First-principles data

## GeSi2Te5 (P2_1/c)
HSE06+D3 results
V/N: 30 Å3/atom